Within r²SCAN, Hg3STeSe [Cc] is found to have a Se–neighbour distance averaged over the 4 closest atoms of 2.689 angstrom and a Te–neighbour distance averaged over the 4 closest atoms of 2.823 angstrom.
Ag2 Hg1 Se3 Si1 Te1 [Pmn2_1, #31] was studied in GGA-PBEsol, where its Se–neighbour distance averaged over the 4 closest atoms equals 2.560 angstrom.
Cd3 Se2 Te4 Zn3 [Cm, #8] was studied in r²SCAN, where its Se–neighbour distance averaged over the 4 closest atoms equals 2.612 angstrom.
Cd6 S1 Se3 Te2 [C2, #5] was studied in HSE, where its Se–neighbour distance averaged over the 4 closest atoms equals 2.676 angstrom and its S–neighbour distance averaged over the 4 closest atoms equals 2.582 angstrom.